First-principles data

formula & symmetry & method & remark & top optical phonon [cm⁻¹] \\
\hline
monoclinic MnPtNi₄ & No. 12 & MACE-MPA-0 (machine-learned potential) & without LO-TO splitting & 246 \\